DFT results

compound & system & functional & remark & reaction energy for uptake of the ligand [eV] \\
\hline
amorphous HfOF2 & reaction Hf(CH3)2* + F* + CH4(g) → Hf(CH3)3* + HF(g) at a top Hf atom (originally bonded to 6 F), 1.39 nm² cell & HSE06-D3(BJ)//r²SCAN+rVV10 & not checked against measurements; one site of one small amorphous model & 2.38 \\
fluorinated monoclinic ZrO2(-111), with 18.0 F per nm² & reaction Zr(NH3)* + NH3(g) → Zr(NH3)2* at a top Zr atom (originally bonded to already come out onto the surface, 6.4 Å from its site, and has 6 F), in a rebuilt form of the surface, 1.33 nm² cell & rev-vdW-DF2//r²SCAN+rVV10 & not checked against measurements; includes a rearrangement of the surface; the surface has many rebuilt forms, and lower ones may exist; the surface is metastable, as it has a lower form & -1.48 \\